Computed values

Formula & Space group & Case & Theory & Remark & Result \\
\hline
α-quartz SiO2 & P3221 & Zr on Si's site next to interstitial K, charge 0, spin 1/2, about C1 symmetry, nucleus: K with 8 O at 2.43 to 3.04 Å, part of the defect, 3.22 Å from the atom with the most spin & r2SCAN on HSE06 geometries & this charge is never the stable one; the isotropic part lacks core polarization & ³⁹K isotropic hyperfine parameter a 5.75 MHz; anisotropic ³⁹K hyperfine constant b (A∥ = a + 2b) 0.25 MHz \\
gas-phase reaction MoH2Cp2 + SiH(NH2)3 → MoH3Cp + Si(NH2)3(cyclo[CHCHCHCHCH]) & - & second reactant: a molecular model of a hydride on nitride; surface modeled: silicon nitride & ωB97M-V//ωB97X-D3(BJ) & not checked against measurements & 298 K reaction enthalpy 297.1 kJ mol⁻¹; ΔG_rxn (100 °C, 1 bar) 271.8 kJ mol⁻¹; ΔG_rxn (200 °C, 1 bar) 265.0 kJ mol⁻¹; ΔG_rxn (300 °C, 1 bar) 258.0 kJ mol⁻¹; ΔG_rxn (400 °C, 1 bar) 251.0 kJ mol⁻¹ \\
bare Rh(111) & - & ordered monolayer of the sulfonic acid C18H38O3S (R-SO3H → RSO3* + ½ H2, R = octadecyl), 3.22 molecules per nm², 1 per cell & r2SCAN+rVV10 on rev-vdW-DF2 geometries & this kind of calculation missed its lab check; such changes were mostly too negative & work function shift relative to the uncoated surface -0.14 eV \\
O2 on Ru(10-15) in the presence of preadsorbed Cp (1.8 × 10¹⁴ cm⁻²) & - & simulation cell of 1.69 nm² in the surface plane & rev-vdW-DF2 & the program warned about an electronic state; an adsorbed state may be short-lived; only a state on top of the layer, and a chemisorbed one may have been missed; it may split as it lands & net Bader charge of the adsorbate -0.21 e; ΔWF on adsorption 0.38 eV; top harmonic vibrational frequency of the adsorbed species 1350 cm⁻¹ \\
HfO2 & Pca21, No. 29 & complex of nitrogen replacing oxygen and tantalum replacing hafnium, charge +1, spin 1/2, on the O site with 3 Hf at a mean 2.10 Å, about C1 symmetry, nucleus: O with 3 Hf at 2.03 to 2.16 Å, 2.68 Å from the atom with the most spin & HSE & the electron may be partly the host's own & ¹⁷O principal hyperfine coupling constant (smallest in magnitude) -5.49 MHz; ¹⁷O HFC principal value Aii (second largest in magnitude) -5.54 MHz; ¹⁷O A-tensor eigenvalue of largest magnitude -24.7 MHz; core spin-polarisation contribution to A_iso(¹⁷O) 5.09 MHz \\
gas-phase reaction Mo(MeCp)(CO)(NO) + Si(OH)(CH3)(OSiH3)2 → MoH(OSi(CH3)(OSiH3)2)(MeCp)(CO)(NO) & - & second reactant: a molecular model of a silanol beside a methyl; surface modeled: a low-k organosilicate & r2SCAN-D4//ωB97X-D3(BJ) & not checked against measurements & 298 K activation enthalpy for the singlet channel measured from the separated-reactant asymptote -58.6 kJ mol⁻¹ \\
4H-SiC & - & complex of sulfur replacing carbon and nitrogen in an interstitial position, 4H polytype, charge 0, spin 1/2, on the hexagonal site of C, about C1 symmetry, nucleus: Si with 3 C at 1.84 to 1.88 Å, 1 S at 2.14 Å and 1 Si at 2.63 Å, with the most spin & DD-PBE0 on HSE06 geometries & this charge is never the stable one & Voronoi atomic spin population ρ 0.238 electrons \\
diffusion of the interstitial H along the coincidence interface of C54 TiSi2(001) with Ru(0001) & - & matched at 1:3 surface cells, rotated by 29.9°, Ru strained by 2% and 1.4%, with a the shortest axis and c the longest & RPBE & the same calculation in r2SCAN missed its lab check; an idealized interface; the defect probably lies lower away from the interface & segregation energy relative to the same defect in bulk TiSi2 (negative = favourable) -0.11 eV \\